DFT results

[r2SCAN+rVV10] BaGa2Se4 in I422, temperature: 600 K: a-axis lattice thermal conductivity of a single 100 nm grain = 0.62 W m⁻¹ K⁻¹, single-grain lattice thermal conductivity κl (b axis, 100 nm grain) = 0.62 W m⁻¹ K⁻¹, c-axis lattice thermal conductivity of a single 100 nm grain = 2.2 W m⁻¹ K⁻¹